First-principles data

rhombohedral NiPd2Ge4 (R-3m, No. 166) | MACE-MPA-0 (machine-learned potential) | Voigt–Reuss–Hill shear modulus: 31.78 GPa | Young's modulus E in the Hill approximation: 86.63 GPa | elastic constant C11: 127.4 GPa | elastic constant C12: 88.36 GPa | elastic constant C13: 84.52 GPa | elastic constant C33: 191.2 GPa
rhombohedral SnGe4Se4Te (R3m, No. 160), biaxially strained by -0.75% in the (0001) plane | PBEsol (remark: without LO-TO splitting) | highest phonon wavenumber at q = 0 (without LO–TO splitting): 192 cm⁻¹